DFT results

Within PET-OMat-S+D3(BJ) (machine-learned potential), CdZn3S3Se (R3m) (remark: without LO-TO splitting) is found to have a top optical phonon of 309 cm-1.
Y2S3 (C2/m) was studied in r²SCAN, where its mean distance from S to its 4 nearest neighbours equals 2.748 Å.
InCuSTe (I2₁2₁2₁, #24) was studied in PBEsol+D3 (remark: doubtful: it includes the strain energy of another functional's geometry), where its energy of formation equals -0.3 eV/atom.
Within TPSSh, AuLaSe₂ (Pnnm, #58) (on the lattice of LaAuS2) is found to have a computed band gap of 1.9 eV.
Within LDA, NiCoPdPt (Imma, #74) is found to have a net moment of 0.9 μB/atom.
Cs4Na4PoTe3 (I4mm) was studied in PET-MAD-S 1.6 (machine-learned potential), where its energy of formation equals -1.2 eV/atom.
ZnAu₂SiS₂Te₂ (C2, #5) was studied in r²SCAN, where its computed band gap equals 1.4 eV.
AgCd2GaSe4 (I-42m) was studied in r²SCAN (remark: doubtful), where its mean electronic relative permittivity equals 7.083 and its long-wavelength refractive index (mean over directions) equals 2.661.
Within M05-2X, MgCd7SSe7 (P3m1) is found to have a computed smallest direct gap of 4.027 eV.
Within LDA, BaAs2 (P21/m) (on the lattice of CaAs2) is found to have a density of states within about 0.2 eV of the Fermi level of 0.174 states/eV per atom.
Within evGW0@PBEsol, Ga₂S₂Te (Cc, #9) (-1.5% uniaxial strain along [100]) is found to have a computed smallest direct gap of 2.940 eV.
Cu2SnSTe2 (Cmc21) was studied in MACE-MPA-0 (machine-learned potential), where its energy of formation equals -0.2 eV/atom.
Within r²SCAN, YNaSeTe (R3m, #160) is found to have an energy of formation of -1.8 eV/atom.
Within r²SCAN, ordered SrRhGe₀.₅Si₀.₅ (P4mm, #99) is found to have a resistivity from phonons at 300 K (in the basal plane) of 27.24 μΩ cm, a resistivity from phonons at 300 K (along c) of 19.04 μΩ cm, an electron-phonon coupling constant λ of 0.234 and an electrons' mean free path at 300 K of 9.940 nm.
Zr₂Te (P6₃/mmc, #194) (on the lattice of Zr2Se) was studied in r²SCAN, where its density of states within about 0.2 eV of the Fermi level equals 0.377 states/eV per atom.
Mg₃Ge₂CN₆ (C2/m, #12) was studied in PET-OMAD-S (machine-learned potential), where its energy of formation equals -0.2 eV/atom.
SnZnAsSb (R3m, #160) was studied in PBEsol, where its lowest optical phonon at the zone centre (negative if imaginary) equals 38.32 cm⁻¹, its mean lattice thermal conductivity at 300 K equals 9.147 W/(m K), its lattice thermal conductivity across the c axis at 300 K equals 11.07 W/(m K), its lattice thermal conductivity along the c axis at 300 K equals 5.292 W/(m K) and its mean lattice thermal conductivity at 300 K with a single isotope of each element equals 9.364 W/(m K).
Within MS0, PbAlLa₂ (Amm2, #38) is found to have a volume of 31 Å³/atom.
Pb₂Au₂ScCa (P3̄m1, #164) was studied in r²SCAN, where its density of states within about 0.2 eV of the Fermi level equals 0.467 states/eV per atom.
MgGeN2 (R-3m) (+1% uniaxial strain along [11-20], other dimensions held) was studied in PBEsol, where its energy relative to the unstrained cell equals 1.229 meV/atom and its uniaxial stress, positive in tension equals 4.366 GPa.
Within r²SCAN, Pb₂Cd₃STe₄ (R3m, #160) is found to have a computed smallest direct gap of 0.789 eV.
PbTlTeCl (R3m, #160) was studied in PET-OMAD-S (machine-learned potential), where its energy of formation equals -0.6 eV/atom.
MgCaSrAsSb (Cmc2₁, #36) was studied in vdW-DF3-opt2, where its hole mass (harmonic mean over directions) equals 0.335 m_e.
Within GW (G0W0@r2SCAN), ordered Sn₀.₂₅Si₀.₇₅ (Pmmn, #59) (-2.25% biaxial strain in the (010) plane) (remark: doubtful) is found to have a computed smallest direct gap of 0.641 eV.
Within HSE06+BSE, Zr₃GeO₈ (I4̄2m, #121) (+0.75% shear strain between [001] and [110]) is found to have a binding energy of the lowest direct exciton of 0.561 eV, an energy of the lowest bright exciton of 5.498 eV and a refractive index at 589 nm with excitons of 2.236.
Ca2ScC3 (Immm) was studied in MS1, where its volume equals 17 Å³/atom.
ordered Sn₀.₁₂₅Ge₀.₆₂₅Si₀.₂₅ (Cmm2, #35) was studied in PBEsol, where its energy of formation equals 0.1 eV/atom.
Within WC, SnZnAl₂N₄ (Pm, #6) (remark: doubtful: it includes the strain energy of another functional's geometry) is found to have an energy of formation of -0.7 eV/atom.
Within r²SCAN, FeGe2 (I4/mcm) (+2.4% biaxial strain in the (110) plane, other dimensions held) is found to have a net moment of 0.6 μB/atom.
Within LDA, PbMg₂SiSb₄ (I4̄, #82) (+1.6% biaxial strain in the (001) plane, other dimensions held) (remark: doubtful: the gap is so narrow that the bands may be crossed or inverted) is found to have a computed band gap of 0.0 eV.
FeSr₂O₃ (Immm, #71) was studied in HSE06 (remark: doubtful), where its volume equals 15 Å³/atom.
Within LDA, GaRh₇ (Fm3̄m, #225) (remark: doubtful: it includes the strain energy of another functional's geometry) is found to have an energy of formation of -0.1 eV/atom.